a polar o-phase (Pca21) Hf0.5Zr0.5O2 (011) film with 8 layers of metal ions and vacuum on both sides (polar axis c, Hf and Zr in alternate planes, at +3% biaxial strain, bare, faces named by its polarization as cut) was studied in r2SCAN+rVV10 (remark: not checked against measurements; the film left that phase as it relaxed, and what it became depends on the search), where its (E_slab − N·E_bulk)/(2A), with E_bulk at the same strain as the slab equals 1.678 J/m^2, its excess energy over the strain-free bulk monoclinic polymorph (P21/c) equals 624.3 meV per cation and its vacuum level offset ΔE_vac (positive polar face minus negative polar face) equals -0.01 eV.
Within HSE06 on r2SCAN+rVV10 geometries, a vacuum-separated HfO2 (100) slab containing 8 cation planes and constructed from the tetragonal structure (space group P42/nmc) (top and bottom surfaces each with 1 O swapped for as many NH per 37 Å², Miller indices of the 3.6 × 3.6 × 5.2 Å cell) (remark: not checked against measurements; the film left that phase as it relaxed, and what it became depends on the search) is found to have an area-normalized excess energy ΔE/2A (average of both faces, relative to the crystal and free NH3 and H2O at 0 K) of 1.664 J/m^2 and an E_rel w.r.t. bulk monoclinic P21/c, NH3(g) and H2O(g) at 0 K of 632.0 meV per cation.
Within r2SCAN+rVV10, a Pbcn ZrO2 (101) slab in vacuum (12 cation layers) (hkl relative to a 5.0 Å × 5.6 Å × 5.2 Å cell, unpassivated) (remark: not checked against measurements; the Pbcn crystal isn't quite a minimum; the film left that phase as it relaxed, and what it became depends on the search) is found to have a surface excess energy per unit area relative to the parent crystal, averaged over both sides of 1.270 J/m^2, an energy with respect to the bulk monoclinic (P21/c) phase of 410.3 meV per cation and a magnitude of the vacuum-level step across the film of 0.00 eV.